According to HSE06 on r2SCAN geometries, an O atom (bonded to 3 Ga; 2.64 Å from the defect) at interstitial H (charge +1; as a hydroxyl; nearest metals Ga at 2.4 Å, In at 2.7 Å, Ga at 2.8 Å, Zn at 2.9 Å and Ga at 2.9 Å) in low-density amorphous InGaZnO4 (5.53 g/cm³) (remark: such values missed their lab check; a learned potential made the glass) has a quadrupole coupling C_Q of ¹⁷O of 4.92 MHz.
At the r2SCAN+rVV10 level, the reaction Al-O + HBr → Al-Br + H-O of one molecule with one Al-O bond in amorphous Al2O3 (at one 1.74 Å bond picked as typical, with the attacked Al bonded to 4 O, and the leaving O to 3 Al at angles of 114° and 116° to the bond) (remark: barely checked against measurements; a learned potential made the glass; other bonds change too; probably about 0.2 eV too low, to judge by coupled cluster on molecules; the search is unsure in glasses with a metal; the highest of 2 saddles; the attacked bond doesn't fully break; a higher saddle may lie on the way; the search may have missed a lower form) shows a transition-state energy (relative to the free gas and the empty glass) of 2.76 eV.
At the transition-state theory on r2SCAN+rVV10 (no better than guessing on published processes) level, the initial uptake of tricarbonyl(2,3-dimethylbutadiene)ruthenium after the inhibitor acetic acid (100 Pa; a layer with a one-molecule gap in each cell wherever it stays) on bare TiN(100) versus amorphous Si3N4 with 4.3 NH2 and 4.3 NH per nm² (precursor at 10 Pa) (remark: this method missed its lab check on sticking probabilities; first steps on ideal surfaces, not a film's selectivity; one patch of a glass that a learned potential made; the limits are for a further step that takes 1 s or no time; the slab has a lower form; this approach missed its lab check on selectivity; uptake on Si3N4 is rough; uptake on TiN(100) may be too low) shows a lower limit of log10 of the uptake rate on TiN(100) over that on Si3N4 (150 °C) of -1.3, a lower limit of log10 of the uptake rate on TiN(100) over that on Si3N4 (250 °C) of -3.7, a lower limit of log10 of the uptake rate on TiN(100) over that on Si3N4 (350 °C) of -5.7, a upper limit of log10 of the uptake rate on TiN(100) over that on Si3N4 (150 °C) of 11.7, a upper limit of log10 of the uptake rate on TiN(100) over that on Si3N4 (250 °C) of 9.3 and a upper limit of log10 of the uptake rate on TiN(100) over that on Si3N4 (350 °C) of 7.4.
At the LDA level, polar orthorhombic ZrO2 whose cation sites are 6.25% Y and 3.12% Ti, with 1.56% of the O sites vacant to compensate (fully relaxed, single Zr29Y2TiO63 SQS) (remark: not checked against measurements) shows a lattice constant a of 5.206 Å, a lattice constant b of 5.035 Å and a lattice constant c of 5.055 Å.
According to HSE06, wurtzite AlN alloyed with Sc at 41.7% of cation sites, where Sc-containing and Sc-free basal cation planes alternate (fully relaxed Al28Sc20N48 supercell, single-domain) has a piezoelectric constant d33 of 17.6 pm/V, a piezoelectric constant d31 of -6.8 pm/V, a piezoelectric constant d15 of -3.4 pm/V and a piezoelectric constant d33,f of a clamped film (along c) of 9.22 pm/V.
According to transition-state theory with Eckart tunneling on PBE0-D3(BJ)//ωB97X-D3(BJ), the gas-phase addition VOCl3 + NH3 → V(NH2)(OH)Cl3 (remark: not checked against measurements; may be far slower at low pressure) has a log10 of the rate constant in cm³ molecule⁻¹ s⁻¹ (100 °C, high-pressure limit) of -35.8, a log10 of the rate constant in cm³ molecule⁻¹ s⁻¹ (200 °C, high-pressure limit) of -31.2, a log10 of the rate constant in cm³ molecule⁻¹ s⁻¹ (300 °C, high-pressure limit) of -28.1 and a log10 of the rate constant in cm³ molecule⁻¹ s⁻¹ (400 °C, high-pressure limit) of -25.9.
According to PBEsol on HSE06 geometries, a complex of a H interstitial defect and an O vacancy in zircon-type hafnium silicate (charge -2, spin 1/2, about C1 symmetry, nucleus: O with 1 Si at 1.72 Å and 2 Hf at 2.09 to 2.21 Å, 3.79 Å from the atom with the most spin) (remark: the sign means little, as η is near 1) has a quadrupole coupling eQVzz/h of ¹⁷O of 2.50 MHz.
According to r2SCAN on r2SCAN+rVV10 geometries, 2H-MoSe2 (P63/mmc) substitutionally doped with arsenic to 5.0×10²⁰ cm⁻³ (1.56% of the selenium sites) (layered bulk, periodic dopants (q = 0), undoped r2SCAN+rVV10 cell, w/o SOC) (remark: not checked against measurements) has a Fermi level below the valence band edge (undoped host with as many holes in rigid bands) of 0.240 eV and a density of states at the Fermi level (undoped host with as many holes in rigid bands) of 3.3e+21 per eV per cm³.
According to transition-state theory on HSE06-D3(BJ)//r2SCAN+rVV10, the reaction O-H* + Si2Cl6 → O-SiCl3* + SiHCl3 (first ligand exchange; SiCl3 = trichlorosilyl) on α-cristobalite SiO2(101) with a single-silanol surface concentration of 4.9 × 10¹⁴ cm⁻² (1.63 nm² supercell) (remark: r2SCAN+rVV10 missed its lab check on barriers; a higher saddle may lie on the way) has a log10 of the rate of crossing the barrier in s⁻¹ (from the gas at 1 Torr, per free site, 100 °C) of -11.5, a log10 of the rate of crossing the barrier in s⁻¹ (from the gas at 1 Torr, per free site, 200 °C) of -9.2, a log10 of the rate of crossing the barrier in s⁻¹ (from the gas at 1 Torr, per free site, 300 °C) of -7.6, a log10 of the rate of crossing the barrier in s⁻¹ (from the gas at 1 Torr, per free site, 400 °C) of -6.5, a log10 of the rate constant of crossing the barrier in s⁻¹ (from the adsorbed state, 100 °C) of -7.4 and a log10 of the rate constant of crossing the barrier in s⁻¹ (from the adsorbed state, 200 °C) of -3.3.
According to PBEsol + Boltzmann transport with a constant mean free path, tetragonal LaAg2Si2 [I4/mmm] (after r2SCAN structural relaxation) (remark: the same calculation in r2SCAN missed its lab check) has an ordinary weak-field Hall coefficient at 295 K (negative if electron-like) (field along a) of 5.22 ×10⁻¹⁰ m³/C, an ordinary weak-field Hall coefficient at 295 K (negative if electron-like) (field along c) of 3.06 ×10⁻¹⁰ m³/C and an ordinary weak-field Hall coefficient at 295 K (negative if electron-like) (averaged over directions) of 4.50 ×10⁻¹⁰ m³/C.
At the ωB97M-V/SMD//B3LYP-D4 level, the transition state in the aqueous cleavage of the Si-O bond of Si(OSiH3)(CH3)2-OSiH3 (a cluster model of a low-k organosilicate) by water (helped by H3PO4) (3 further explicit waters, etchant at 1 mol/L, direct path with no adduct; at this point: Si-O forms, Si-O breaks and 4 H transfers) shows a Si-O Wiberg bond order (bond to the leaving group) of 0.44, an intrinsic atomic orbital charge on the central Si of 1.63 e, an intrinsic atomic orbital charge on the leaving O of -0.89 e and a Si-O Wiberg bond order (forming bond) of 0.34.
According to PBE0-D3(BJ)/SMD//B3LYP-D4, the aqueous reaction with reactants HF and Si(SiH3)4 and products SiF(SiH3)3 and SiH4 (non-ionized species at 1 mol·L⁻¹ in pure water, solvent not modeled explicitly) (remark: checked against only a few measurements; the continuum hydrates HF too weakly) has a Gibbs energy of reaction at 25 °C of -54.5 kJ/mol.
At the r2SCAN-D4//ωB97X-D3(BJ) level, the gas-phase dissociative ionization e⁻ + SbMe2(SMe) → SbMe2⁺ + SMe + 2 e⁻ (remark: not checked against measurements) shows a thermochemical threshold energy at 0 K of 10.06 eV.
At the r²SCAN level, wurtzite Al0.67Sc0.33N containing 8.33 at.% gallium relative to total cations ((0001) film, equibiaxial strain -2%, one SQS realization, cell contents Al28Sc16Ga4N48) (remark: the same calculation in HSE06 missed its lab check) shows a calculated band gap (counting any defect levels) of 3.95 eV.
According to ωB97M-V//PBE0-D3(BJ), the gas-phase reaction cyclo[C(CH3)CH2CH2CH2CH2CH] → cyclo[C(CH3)CHCH2CH2CH2CH] + H (remark: not checked against measurements) has a reaction enthalpy at 298 K of 355.6 kJ/mol.
According to PBEsol (partly with r2SCAN force constants) + T-matrix, N substituting for P in B3 aluminum phosphide (electrically neutral) (remark: not checked against measurements) has a resonant phonon-scattering frequency of 6.1 THz.
According to HISS, Re on Ga's site in zinc-blende GaAs [F-43m] (net spin 1 μB at charge +1 and 0 μB at charge 0) (remark: such values missed their lab check) has an emission width at 0 K (electron capture at charge +1) of 0.11 eV and an emission width at 0 K (hole capture at charge 0) of 0.10 eV.
According to rev-vdW-DF2, NbSi2(10-12)-Si surface carrying an atomic Nb adlayer (surface cell area 1.53 nm²) (remark: not checked against measurements; the surface itself rearranges; lies above a mixture of thinner and denser layers in rev-vdW-DF2; may be far too high, as forms that rebuild the surface were set aside) has a mean formation energy per adsorbate (3.9 per nm², against Nb(s)) of 0.26 eV, a mean formation energy per adsorbate (9.1 per nm², against Nb(s)) of 0.31 eV, a mean formation energy per adsorbate (10.4 per nm², against Nb(s)) of 0.33 eV and a mean formation energy per adsorbate (14.3 per nm², against Nb(s)) of 0.30 eV.
At the r2SCAN+rVV10 level, an isolated Zr adatom on Ni(111) (remark: this method missed its lab check on metal adatoms) shows an adsorption energy from the free atom (negative if bound) of -6.229 eV.
According to rev-vdW-DF2//r2SCAN+rVV10, N2H4 adsorbed on a free monolayer of h-BN (coverage 0.74 per nm², intact) (remark: not checked against measurements) has an adsorption energy (negative if bound) of -0.21 eV.
At the optB88-vdW//r2SCAN+rVV10 level, the reaction HfCp(NMe2)3 → Hf(C5H5)(NMe2)2* + NMe2* (HfCp(NMe2)3 = (cyclopentadienyl)tris(dimethylamido)hafnium) at a full inhibitor layer of trimethoxy(propyl)silane (bound by Si(nPr)(OMe)3 → SiC6H15O3* + ½ H2; 1.9 per nm²) on clean Ru(0001) (1.57 nm² supercell) (remark: not checked against measurements; the inhibitors move aside, over an unknown barrier) shows a transition-state energy (relative to the separated reactants) of 1.90 eV, an activation barrier (from the adsorbed state) of 2.87 eV and a shift of the transition-state energy by the inhibitor (inhibited less uninhibited surface, each at its best site) of 3.60 eV.
According to rev-vdW-DF2, the reaction Mo((CH3)3CN)(N(CH3)2)2* → Mo(N(CH3)2)2* + (CH3)3CN* on Si-terminated hexagonal MoSi2(10-11) (remark: the saddle has no imaginary mode on a rigid slab) has a Mo-N distance in the transition state (breaking bond) of 2.56 Å, a net Bader charge on the adsorbate in the transition state of -1.45 e and a zero-point correction to the forward barrier of -0.04 eV.
At the ωB97M-V//r2SCAN+rVV10 level, the etch reaction MgF2(s) + 2 HCOOH(g) → Mg(HCOO)2(g) + 2 HF(g) of bulk MgF2 crystal [P42/mnm] (remark: only r2SCAN+rVV10 has a lab check's verdict) shows an overall reaction energy per atom removed of 3.33 eV.
At the harmonic transition-state theory on r2SCAN+rVV10//rev-vdW-DF2 level, the reaction ring-C6* → chain-C6* on Al/Ni-terminated NiAl(110) (chain-C6: a chain of bare carbon atoms, ring-C6: a ring of bare carbon atoms) (remark: the same calculation in rev-vdW-DF2 missed its lab check on barriers) shows a log10 of the forward rate constant in s⁻¹ (200 °C) of 7.8, a log10 of the forward rate constant in s⁻¹ (300 °C) of 8.8, a log10 of the forward rate constant in s⁻¹ (400 °C) of 9.6 and a log10 of the backward rate constant in s⁻¹ (300 °C) of -5.9.